Calculated properties

Formula; Case; Method; Remark; Result
α-cristobalite SiO₂(101) with a surface Cl concentration of 4.9 × 10¹⁴ atoms/cm²; "etch step (*O)SiCl3 + HCl(g) + H2O(g) → *OH + H2O(g) + SiCl4(g) (HCl breaking the last Si-O back bond, with H2O as the proton's relay; once the site has reacted with 2 HCl), 1.63 nm² cell"; rev-vdW-DF2//r2SCAN+rVV10; r2SCAN+rVV10 missed its lab check on barriers; "E_act (adsorbed reactants → TS) 1.50 eV; ETS (relative to separated reactants) 0.87 eV; reverse activation barrier with respect to the adsorbed final state 1.57 eV; effective barrier (largest energy rise from an earlier to a later state along the pathway, including desorption) 1.50 eV"
2×1-reconstructed Si(001) with unrebonded SB steps, otherwise H-terminated; reaction Si3H8(g) → SiH(SiH3)2* + H* (dissociative adsorption) at two neighbouring atoms of a step's edge (bare Si and bare Si), 4.73 nm² cell; rev-vdW-DF2//r2SCAN+rVV10; "r2SCAN+rVV10 missed its lab check on barriers; a spin crossing wasn't calculated; its electronic state is in doubt"; "barrier height referenced to the adsorbed state 0.45 eV; TS energy vs. separated reactants -0.04 eV; activation energy of the reverse reaction starting from an intermediate 2.45 eV; overall reaction barrier, maximum energy rise from any state to a subsequent state 0.45 eV"